P4/mmm BaNb7O9(001) on Pnma Sb2Se3(100) was studied in r2SCAN+rVV10, where its shortest distance across equals 3.11 Å and its interface dipole equals -2.99 eV.